DFT results

We ran r2SCAN with semicore states on an O atom (bonded to 1 In and 2 Ga at 1.85 to 2.18 Å) in reduced-density amorphous InGaZnO4 (ρ = 5.53 g cm⁻³) (pristine, quenched model 4) (remark: such values missed their lab check; a learned potential made the glass) and found that its ¹⁷O NMR quadrupolar coupling parameter C_Q is 5.16 MHz.